compound; symmetry; case; functional; result
Sr3Pt4Cd7; Immm; -; r2SCAN meta-GGA; volume per atom 23.4 A^3/atom
MoTeS; P-3m1; -; r2SCAN+rVV10; volume per atom 21.9 A^3/atom
ilmenite-type ZnSnO3; R-3; -; r2SCAN meta-GGA; "electronic part of the relative permittivity (εel) 4.25; min. optical phonon freq. (Γ point) 118 cm⁻¹; maximum zone-center phonon frequency with LO-TO splitting 649 cm⁻¹; mean polar phonon frequency 228 cm⁻¹"
Y2PbTe; R-3m; -; r2SCAN+rVV10; volume per atom 30.2 A^3/atom
Ag5Al2; C2/c; -; r2SCAN meta-GGA; "density 8.48 g/cc; formation energy ΔEcp relative to the most competing phases 19 meV atom⁻¹; cohesive energy per atom 3.12 eV atom⁻¹; D(EF) 0.26 per eV per atom"
AgAl3As2Te2; P-4m2; -; evGW0 from r2SCAN; minimum vertical QP gap in eigenvalue-only self-consistent GW with fixed W (evGW0) 2.11 eV
Cu5GeP; P4/mmm; -; r2SCAN meta-GGA; "density 7.78 g/cc; formation energy ΔEcp relative to the most competing phases 30 meV atom⁻¹; cohesive energy per atom 3.84 eV atom⁻¹; D(EF) 0.26 per eV per atom"
In3S(11-23); R-3m; -; r2SCAN+rVV10; workfunction 3.91 eV
ZrSn4O10; P-1; -; r2SCAN meta-GGA; magnetic moment per atom 0.00 μ_B/atom
Cs2MnTe2; Ibam; temperature: 300; Boltzmann equation in the hybrid HSE06; "average phonon linewidth-to-frequency ratio at room temperature from the Boltzmann transport equation with HSE06 3.82 %; relative coherence contribution to the lattice thermal conductivity at room temperature (BTE, HSE06) 13.48 %"
GaV2O6; Cm; -; r2SCAN+U; "density 3.97 g/cc; formation energy ΔEcp relative to the most competing phases 79 meV atom⁻¹"
LuCuS2; P3m1; -; r2SCANh; "computed direct band gap 3.05 eV; computed Eg^SOC 2.33 eV; density 6.44 g/cc; formation energy ΔEcp relative to the most competing phases -17 meV atom⁻¹"